Computed values

At the PBEsol on HSE06 geometries level, the (Ca<sub>Zr</sub> + V<sub>O</sub>) complex in baddeleyite (zirconium dioxide) (charge +1, spin 1/2, on the O site with 3 Zr at a mean 2.09 Å, about C1 symmetry, nucleus: Zr with 7 O at 2.05 to 2.25 Å, 2.25 Å from the atom with the most spin) (remark: this charge is never the stable one) shows a quadrupolar coupling constant of ⁹¹Zr of -28.9 MHz and a N↑ − N↓ in the atom's Voronoi cell of -0.012 electrons.